{"compound": "In2CS", "space_group": "I-42d, No. 122", "method": "PBEsol", "hole mass (harmonic mean over directions) [m_e]": 0.169, "shear modulus (Hill average) [GPa]": 37.78, "Young's modulus (Hill average) [GPa]": 98.82, "elastic constant C11 [GPa]": 118.7, "elastic constant C12 [GPa]": 69.57}